Calculated properties

Compound	Symmetry	System	Method	Result
AgAlO2	P63/mmc	+1.2% biaxial strain in the (11-20) plane	DD-r2SCANH	theoretical minimum direct band gap 4.282 eV; optical transition energy (median) 7.013 eV
O8Ta3W	I4/mmm, no. 139	-	HSE06	density of electronic states g(E) within roughly 0.4 eV on either side of the Fermi level 0.631 states/eV per atom
titanium trichloride (TiCl3)	-	atomically thin sheet, uniaxial strain of +2% parallel to the shortest primitive vector	WC	electron work function 5.07 eV
Al2GeMgO6	P-3m1, no. 164	-	rev-vdW-DF2	optical reflectivity at a wavelength of 589 nm 9.229 %; real refractive index (589 nm) 1.870; optical constant k at λ = 589 nm 0.058; real refractive index (193 nm) 2.067; optical constant k at λ = 193 nm 0.286
CdPb5Se3Te3	P3m1, no. 156	using the Pb5ZnSe3Te3 cell parameters	HSE06	theoretical energy band gap 0.83 eV
normal spinel magnesium aluminate	-	-	SCAN	effective mass of electrons 0.39 mₑ
Ag5AlPd	P1, no. 1	P = 4 GPa	MACE-MPA-0 (machine-learned potential)	average volume per atom 16.5 Å3/atom
CPW3	Cmcm, no. 63	-	optB88-vdW	density of electronic states g(E) within roughly 0.2 eV on either side of the Fermi level 0.563 states/eV per atom